Calculated properties

compound & space group & method & formation energy per atom [eV per atom] \\
\hline
C$_{10}$H$_8$N$_6$O$_7$ & No. 2 & r²SCAN+rVV10 & -0.17 \\
Fe$_4$Sc$_{11}$ & No. 225 & r2SCAN & 0.03 \\